At the GGA-PBEsol level, orthorhombic ZrMg$_{3}$ in #65 shows a density of states within about 0.2 eV of the Fermi level of 0.756 states/eV per atom, a mean Fermi velocity of 3.966 10⁵ m/s, a Drude plasma energy (mean over directions) of 4.524 eV and a resistivity times mean free path, ρλ (mean over directions) of 12.12 10⁻¹⁶ Ω m².